Computed values

ZnCaTeO5 (space group C2/c) by r2SCAN -> formation energy -1.90 eV per atom
InTi2 (space group P6_3/mmc) by r²SCAN+D3(BJ) -> formation energy -0.20 eV per atom
Sn2Ge5C (space group Cmm2) by PBEsol+D3 -> formation energy 0.35 eV per atom
Ge6S5Se (space group C2/m) by PBEsol -> formation energy -0.27 eV per atom
CaZn2GaSi (space group I-4m2) by GAM -> formation energy 0.01 eV per atom
PtSiP2 (space group P-4m2) by r2SCAN -> formation energy -0.38 eV per atom
Sc3SeP2 (space group Immm) by WC -> formation energy -1.72 eV per atom
AlGaZn2Ce (space group Imm2) by HSE06 -> formation energy -0.67 eV per atom
AuLaF6 (space group Fm-3m) by SevenNet-l3i5 (machine-learned potential) -> formation energy -2.45 eV per atom
CsScGeBr3Cl3 (space group P1) by PET-MAD-S 1.6 (machine-learned potential) -> formation energy -1.80 eV per atom
Zr2NbCN2 (space group Imm2) by TM -> formation energy -1.41 eV per atom
Ti2Bi (space group I4/mmm) by r2SCAN -> formation energy -0.21 eV per atom
SnIn5 (space group C2) by PBEsol -> formation energy 0.01 eV per atom
Bi2In4SbSe (space group I-42m) by r2SCAN -> formation energy -0.18 eV per atom
RhCu2Al3 (space group P4/mmm) by rSCAN (remark: doubtful: it includes the strain energy of another functional's geometry) -> formation energy -0.51 eV per atom
TaAu3Se4 (space group P-43m) by SCAN -> formation energy -0.36 eV per atom